DFT results

Crystal  System  Method  Remark  Result
sapphire (aluminum oxide)  fluorine substituting for oxygen, in the q = -1 charge state  r2SCAN meta-GGA  such values missed their lab check, which had only other elements  initial-state chemical shift of the aluminum 2p binding energy for one atom 4.6 Å from the centre of the defect, referenced to the perfect lattice -0.50 eV
wurtzite aluminum nitride  boron substituting for aluminum next to silicon substituting for aluminum, in the q = +1 charge state  r2SCAN meta-GGA  such values missed their lab check, which had only other elements  ΔEB(Al 2p) relative to the perfect crystal (initial state, mean of 2 atoms 2.5 Å from the defect centre) 0.89 eV; initial-state chemical shift of the aluminum 2p binding energy for one atom 2.7 Å from the centre of the defect, referenced to the perfect lattice 0.23 eV; initial-state chemical shift of the aluminum 2p binding energy for one atom 3.3 Å from the centre of the defect, referenced to the perfect lattice 0.52 eV; initial-state chemical shift of the aluminum 2p binding energy for one atom 3.9 Å from the centre of the defect, referenced to the perfect lattice 0.49 eV; initial-state chemical shift of the aluminum 2p binding energy for one atom 4.0 Å from the centre of the defect, referenced to the perfect lattice 0.54 eV; initial-state chemical shift of the aluminum 2p binding energy for one atom 4.5 Å from the centre of the defect, referenced to the perfect lattice 0.58 eV